r2SCAN+SOC predicts that Li1 Se2 Zr1 in P-3m1, no. 164 (uniaxial strain ε = +0.75% along [0001]) has a theoretical band gap of 0.0 eV.